DFT results

HSE06 gives Si_C-S_C in diamond (C) (charge -1, spin 1/2, about Cs symmetry, nucleus: S with 3 C at 1.72 to 1.97 Å and 1 Si at 1.93 Å, part of the defect, 1.97 Å from the atom with the most spin) a quadrupole coupling eQVzz/h of ³³S of -21.1 MHz, a field-gradient asymmetry η of 0.31, a net spin on the atom (in its Voronoi cell) of 0.250 electrons, a net s spin on the atom (in its PAW sphere) of 0.030 electrons, a net p spin on the atom (in its PAW sphere) of 0.141 electrons and a net d spin on the atom (in its PAW sphere) of 0.035 electrons.
r2SCAN on HSE06 geometries predicts that V_Zn-S_O in B4 ZnO (charge -1, spin 1/2, about Cs symmetry, nucleus: S with 3 Zn at 2.30 to 2.31 Å, part of the defect and with the most spin) (remark: this charge is never the stable one) has a quadrupole coupling eQVzz/h of ³³S of -21.0 MHz and a net spin on the atom (in its Voronoi cell) of 0.426 electrons.